Computed values

Crystal & Symmetry & Case & Method & Result \\
\hline
cubic TiAg$_{3}$S$_{4}$ & P$\bar{4}$3m, No. 215 & - & MACE-MPA-0 (machine-learned potential) & G$_{H}$ 8.93 GPa; Young's modulus (Voigt–Reuss–Hill average) 22.90 GPa; elastic tensor component C$_{11}$ 34.12 GPa; elastic tensor component C$_{12}$ 9.27 GPa; elastic tensor component C$_{44}$ 7.14 GPa; VRH Poisson's ratio 0.282 \\
tetragonal SnSi$_{2}$ & I$\bar{4}$m2, No. 119 & ε$_{biax}$ = -1% in the (001) plane & DFT-LDA & volume 23.9 Å3/atom \\
LaAuS2 & Pmma & - & r2SCAN meta-GGA & lowest q = 0 optical phonon frequency ν$_{opt}$ (minus sign if imaginary) 29.87 1/cm \\
NaLiTa2S4 & P-3m1 & -0.5% biaxial strain in the (0001) plane & r2SCAN meta-GGA & volume 16.5 Å3/atom \\